Calculated properties

At the r2SCAN+rVV10 level, C12H15ClFN (P21) shows a mean Bader basin volume (C) of 10.8 Å³, a mean Bader basin volume (H) of 5.7 Å³, a mean Bader basin volume (N) of 10.6 Å³, a mean Bader basin volume (Cl) of 34.4 Å³ and a mean Bader basin volume (F) of 17.8 Å³.
At the DFT-r2SCAN level, UAg2Sb2S6 (C2/m) shows a net moment of 0.00 μB/atom.
At the DFT-HSE06 level, VGaCs2Cl6 (Fm-3m) shows a calculated band gap of 2.04 eV.
According to DFT-r2SCAN, NpY3Na4S8 (R-3m) has an energy of formation of -2.09 eV/atom.
According to r2SCAN + SOC, PdNi2 (Pnma) has a magnetic anisotropy constant of 0.85 MJ/m³, a magnetic anisotropy energy of 0.097 meV per magnetic atom, a magnetic anisotropy field of 3.6 T, a magnetic hardness parameter of 1.75, a bound on the energy product of 70 kJ/m³ and a spin magnetisation of 0.59 T.
At the DFT-r2SCAN level, In2CuPtLa (P4/nmm) shows a unscreened plasma energy of free electrons of 4.65 eV, a least unscreened plasma energy over polarisations of 3.44 eV, a lowest plasmon of 11.86 eV, a plasmonic quality −ε1/ε2 at 633 nm of 0.43, a sunlight absorbed by an opaque piece of 38 % and a daylight through a 10 nm film of 36 %.
At the DFT-r2SCAN level, NiRhSn4 (P4/mmm) shows a mean Bader basin volume (Ni) of 15.4 Å³, a mean Bader basin volume (Rh) of 20.6 Å³ and a mean Bader basin volume (Sn) of 21.9 Å³.
At the r2SCAN shifted to the HSE06 gap level, Na2SbF5 (P212121) shows a refractive index at 589 nm (along a) of 1.54, a refractive index at 589 nm (along b) of 1.49 and a refractive index at 589 nm (along c) of 1.55. In the lab, it shows a refractive index of 1.467 (at 589 nm, middle principal value) and a refractive index of 1.476 (at 589 nm, greatest principal value).